With optB86b-vdW, we obtain for trigonal HfVN2 in P3m1, No. 156 a density of states within about 0.4 eV of the Fermi level of 0.574 states/eV per atom.
Calculations on orthorhombic PbTi3O8 in Cmmm, No. 65 with PBEsol yield a volume of 11.2 Å³/atom.
With PBEsol, we obtain for monoclinic B5NP4 in Cm, No. 8 (-2% uniaxial deformation along [010]) a volume of 10.2 Å³/atom.
Calculations on a 2D form of ordered Ge0.5Sn0.5SSe with PBE yield a formation energy of -0.26 eV/atom.